ZrCp(NMe2)3 adsorbed on α-cristobalite SiO2(101) with 4.9 Si-CH3 per nm², molecularly adsorbed at 0.61 per nm²
functional: r²SCAN+rVV10
shortest non-bonded adsorbate Zr to surface H distance: 3.34 angstrom
largest Zr-C bond length change upon adsorption: -0.053 angstrom
largest Zr-N bond length change upon adsorption: 0.010 angstrom
largest C-N bond length change upon adsorption: 0.010 angstrom

ligand redistribution TaI5(g) + Al(CH3)2Cl(g) → TaClI4(g) + Al(CH3)2I(g)
functional: collision-limit rate theory on CCSD(T)//ωB97X-D3(BJ)
remark: not checked against measurements; no saddle was found, and the real rate may be far lower
upper bound on log10 k_HPL at 100 °C (k in cm³/molecule/s): -9.9
upper bound on log10 k_HPL at 200 °C (k in cm³/molecule/s): -9.8
upper bound on log10 k_HPL at 300 °C (k in cm³/molecule/s): -9.7
upper bound on log10 k_HPL at 400 °C (k in cm³/molecule/s): -9.6

SiMe2Cl2 adsorbed on Si(100)-(2×1), with one Cl on each dimer atom, coverage 0.85 per nm², intact
functional: RPBE-D3//r²SCAN+rVV10
remark: not checked against measurements
energy of adsorption, negative when adsorption is favorable: -0.29 eV

SiClI3_ads → SiClI2_ads + I_ads on silicon-terminated TaSi2(10-12)
functional: optB88-vdW//rev-vdW-DF2
remark: not checked against measurements; the surface itself rearranges
energy of reaction with all species adsorbed separately: -1.60 eV

hydroxylated (-111)-oriented monoclinic ZrO2 with 4.5 bridging OH nm⁻², plus 6.0 adsorbed HCl nm⁻², removal of one surface atom as H2O(g), A = 1.33 nm² per surface cell
functional: RPBE//r²SCAN+rVV10
remark: not checked against measurements; a rebuilt layer, which a real surface needn't reach; an upper bound
energy required for removal at the least strongly held site found, any ligands being taken from the surface: 0.39 eV

SiC (P63mc), slip by [0001] on (10-10), between atomic planes 1.78 Å apart
functional: PBEsol on r²SCAN geometries
remark: not checked against measurements
γus (normal relaxation only): 4355 mJ/m²

surface reaction CH3CH2CH3_ads → CH3CHCH3_ads + H_ads on tetragonal MoSi2(110) terminated by both Mo and Si atoms
functional: harmonic transition-state theory on RPBE//rev-vdW-DF2
log10(k_rev/s⁻¹) at 300 °C, per site at unit coverages: 8.2
log10 of the reactive sticking probability at 300 °C: -14.9

amorphous In-Ga-Zn oxide (In:Ga:Zn = 2:1:3), Zn atom (bonded to 4 O; 2.59 Å from the defect) at interstitial H (charge -1; as a hydroxyl; nearest metals Ga at 2.4 Å, Zn at 2.5 Å, Zn at 2.5 Å, In at 2.5 Å and Zn at 2.6 Å)
functional: HSE06 on r²SCAN geometries
remark: such values missed their lab check; a learned potential made the glass; it may ionize in a larger cell; metals trap two of the electrons, and in HSE06 such forms are almost never as stable as charge +1; includes a lasting rearrangement of the glass
⁶⁷Zn quadrupolar coupling constant C_Q: -27.2 MHz